[r2SCAN] GdBeSi (P63/mmc, #194): bulk modulus = 95 GPa